## intermetallic Ag$_3$Au$_3$InSn in P3m1, (2+2) SL
PET-OMAD-S (machine-learned potential) results
cell volume per atom: 18 Å³ per atom